Calculated properties

LiPdAu₂O₄ (C2/m) / r2SCAN / g(E_F): 0.41 per eV per atom
YbHf₂H₇ (I4mm) / r2SCAN / g(E_F): 0.066 per eV per atom
Rh₅InGa₄ (P4/mmm) / r2SCAN / g(E_F): 0.26 per eV per atom
Ba2SrGe2 (C2/c) / r2SCAN / g(E_F): 0.075 per eV per atom